First-principles data

| Compound | Symmetry | Case | Theory | Remark | ΔE_f relative to the most stable Sb site (Al-rich limit set by E_f = 0 for a native defect) [eV] | ΔE_f relative to the most stable Sb site (Sc-rich limit set by E_f = 0 for a native defect) [eV] | E_f − E_f,min for Sb sites at mid-range chemical potentials [eV] |
|---|---|---|---|---|---|---|---|
| Al3Sc | No. 221 | antimony substitutional on aluminum | r²SCAN | not checked against measurements | 0.00 | 0.00 | 0.00 |